Computed values

transition-state theory on r2SCAN+rVV10 (no better than guessing on published processes) gives the initial uptake of PCl3 with no inhibitor on (2×1)-reconstructed Ge(100) with each dimer atom capped by a single H compared with amorphous SiO2 bearing 4.1 OH/nm² (precursor gas at 10 Pa) (remark: this method missed its lab check on sticking probabilities; first steps on ideal surfaces, not a film's selectivity; one patch of a glass that a learned potential made; the limits are for a further step that takes 1 s or no time; the slab has a lower form; this approach missed its lab check on selectivity; uptake on H-terminated Ge is rough) a lower bound on log10 of the uptake rate on hydrogen-terminated germanium relative to SiO2 at 400 °C of -3.7, a lower bound on log10 of the uptake rate on hydrogen-terminated germanium relative to SiO2 at 500 °C of -4.9 and a lower bound on log10 of the uptake rate on hydrogen-terminated germanium relative to SiO2 at 600 °C of -5.8.